A (100)-oriented surface of tetragonal La1 Mg2 Pd2 [No. 139] (slab thickness = 10.3 Å) was studied in r2SCAN+SOC (remark: doubtful), where its electronic DOS in a window of about ±0.2 eV centered on the Fermi energy equals 0.441 states/eV per atom.
Sb substituting for Te in Hf4S7Te [Pm] (1 in 4) was studied in rVV10, where its energy of substitution equals 1.37 eV.
Within PBEsol, orthorhombic Be1 Hg1 Te3 Zn1 [No. 44] is found to have a directionally averaged hole effective mass (harmonic mean) of 0.169 mₑ.
A neutral tin-site vacancy (V_Sn) (site 2 of 2) in monoclinic Cd1 Pb3 Sn2 Te6 [No. 6] (24-atom supercell, referenced to the pure elements) was studied in HSE06 (remark: doubtful: it includes the strain energy of another functional's geometry), where its formation energy equals 0.95 eV.
Within HSE06+D3, Pd2S3 [Pmmn] is found to have a computed E_gap of 1.17 eV.
Within SCAN+rVV10, a sheet of Sn4TeS7 [P3m1] (2 layers) is found to have a cleavage energy of 0.26 J/m^2.
Within PBEsol+U, a neutral barium-site vacancy (V_Ba) in tetragonal Ba2 Cu1 O6 W1 [No. 139] (calculated in a cell of 30 atoms) (remark: doubtful: the run may have ended in a false, metastable or unconverged electronic or spin state) is found to have a total magnetic moment per cell of 0.002 Bohr magnetons and a largest on-site spin moment of 0.000 Bohr magnetons.
Within PET-MAD-S 1.6+D3(BJ) (machine-learned potential), a (10-10)-oriented surface of hexagonal Pt1 Si1 Zr1 [No. 189] (slab thickness = 9.5 Å) is found to have a surface energy of 2.53 J/m^2.
Within r2SCAN+rVV10, In substituting for Ga in Y4PdAg2Ga [R-3m] (1 in 4) is found to have an electronic DOS in a window of about ±0.4 eV centered on the Fermi energy of 0.603 states/eV per atom.
The (10-10) surface of Ca6Pd2Ge [P-62m] (6.7 Å film) was studied in PBEsol, where its electronic DOS in a window of about ±0.2 eV centered on the Fermi energy equals 0.980 states/eV per atom.
The (001) surface of Pd5Ag2 [C2/c] (3.6 Å film) was studied in PBEsol, where its surface energy equals 1.75 J/m^2.
A (001)-oriented surface of monoclinic Li1 O3 Ru1 [No. 11] (slab thickness = 14.2 Å) was studied in r2SCAN, where its average nearest-neighbour interatomic distance equals 1.866 Å, its slab thickness between the outermost nuclei equals 13.66 Å and its minimum nearest-neighbour distance equals 1.784 Å.